polar o-phase (Pca21) HfO2 (111) film with 5 layers of metal ions and vacuum on both sides, polar c axis, OH⁻ groups added to the positive face and H⁺ ions to the negative face, 2 of each per 45 Å² surface cell | r²SCAN on r²SCAN+rVV10 geometries (remark: not checked against measurements; sensitive to the arrangement of H) | vacuum level at the polarization's positive face minus that at its negative face 0.07 eV
a free-standing (101) film of 6 cation layers cut from polar orthorhombic (Pca21) Hf0.5Zr0.5O2, polar axis c, Hf and Zr in alternate planes, with 3 H2O taken up on each face and 1 × (H⁺ taken off on the positive face and H⁺ added on the negative face) per 37 Å² cell | HSE06 on r²SCAN+rVV10 geometries (remark: not checked against measurements; sensitive to the arrangement of H) | vacuum level at the polarization's positive face minus that at its negative face 1.40 eV | change in ionisation energy from the bare film (from the bulk band edge, mean of both faces) -0.83 eV
a free-standing (011) film of 8 cation layers cut from polar orthorhombic (Pca21) ZrO2, polar axis c, at -1.5% biaxial strain, with 1 × (OH⁻ added on the positive face and H⁺ added on the negative face) per 37 Å² cell | PBEsol on r²SCAN+rVV10 geometries (remark: not checked against measurements; sensitive to the arrangement of H) | vacuum level at the polarization's positive face minus that at its negative face 0.75 eV